* H–Si–S–Si(O)–OH dimers: VASP (PBE, initial state) ΔEB(O 1s) -0.17 eV, Si 2p binding energy shift of the left atom 0.22 eV, Si 2p XPS shift of the right-hand atom 0.89 eV
* HO–Si–S–Si(O)(O)–OH surface dimer under +0.5% strain: VASP (PBE, half hole) ΔEB(O 1s) -0.33 eV, Si 2p XPS shift of the right-hand atom 3.66 eV
* H3C–Si(O)(O)–Si–OCH3 dimers at +1% strain: VASP (PBE, half hole) ΔEB(O 1s) -0.07 eV, Si 2p binding energy shift of the left atom 2.21 eV
* sulfur-bridged silicon dimer functionalized with H2P– (left) and –OH (right): Quantum ESPRESSO (PBE, equivalent core) ΔEB(O 1s) -0.37 eV, Si 2p binding energy shift of the left atom 0.63 eV, Si 2p XPS shift of the right-hand atom 1.18 eV